Calculated properties

crystal; symmetry; system; method; result
Mn2GeTe4 olivine (101) surface; -; -; r2SCAN; work function φ 5.04 eV
MgZr7O15 (11-3) surface; No. 2; -; r2SCAN; surface energy per unit area 1.01 J/m2
Be2PF; No. 166; -; r2SCAN+rVV10; formation enthalpy -1.38 eV per atom
ScBeAsS; No. 156; -; r2SCAN+rVV10; "ρ 3.73 g/cm^3; signed distance to the hull of all other phases (positive above) 123 meV per atom; E_coh 4.86 eV per atom"
Na4CdP2; No. 11; -; G0W0@r2SCAN (with r2SCAN's spin-orbit coupling added); "calculated smallest direct gap from G0W0 with spin-orbit coupling 1.14 eV; lowest direct bandgap relative to the fundamental bandgap (one-shot GW with spin-orbit interaction) 0.00 eV"
YI2; No. 139; -; rev-vdW-DF2; magnetic moment per atom 0.00 Bohr magnetons per atom
GaCrSe2; R-3m; -; HSE06; calculated energy band gap 0.00 eV
TlNbI3Br2Cl (1-10) surface; No. 1; -; r2SCAN+rVV10; surface energy per unit area 0.17 J/m2
Cu3HgZn2GaGeTe8; P-4; -; HSE06; calculated energy band gap 0.46 eV
Y2Rh3Cu; No. 166; spin-orbit: if heavy; linear response in r2SCAN; EPC constant λ (r2SCAN, SOC-corrected where applicable) 0.39
MgAl3Si4; No. 229; -; r2SCAN; magnetic moment per atom 0.00 Bohr magnetons per atom
Hg2S2O6; P-1; -; rev-vdW-DF2; ρ 5.75 g/cm^3
Li3BC2; P-3m1; -; vdW-DF-cx; magnetic moment per atom 0.00 Bohr magnetons per atom
NaLuF4; P-3; -; r2SCAN; bulk modulus B 90 GPa
ScZrPd6; No. 107; -; phonons alone in r2SCAN, at 300 K; "conduction-electron mean free path at 300 K calculated with r2SCAN plus any correction for spin-orbit interaction 15.1 nm; ρph(300 K) from r2SCAN with any SOC correction 16.10 uOhm cm"
ErWB4 (130) surface; No. 55; -; r2SCAN; surface energy per unit area 2.99 J/m2